1. ScIn3Ga4N8 (space group P1): SCAN (remark: doubtful: it includes the strain energy of another functional's geometry) mixing energy relative to InGaN2 and ScGaN2 in the Cm structure 2.944 meV per atom